Calculated properties

Compound  Case  Functional  Mass density [g/cm^3]  Effective IR-active phonon frequency [cm-1]
monoclinic (P21/c) Hf0.5Zr0.5O2 with Al on 3.12% of the cation sites and F on 1.56% of the anion sites  stress-free, one quasi-random Zr16Hf15AlO63F cell  r2SCAN+rVV10  7.786  349